Task: estimate the PBEsol on rescaled RPBE geometries result for fluorine in an interstitial position in cubic nickel (space group Fm3̄m) (FM order, P_F₂ = 1 bar, formation of compound phases not considered) (remark: not checked against measurements).
Answer: log₁₀ solubility of F (F/host atomic ratio) at 100 °C -29.8, log₁₀ solubility of F (F/host atomic ratio) at 400 °C -18.5 and log₁₀ solubility of F (F/host atomic ratio) at 800 °C -13.1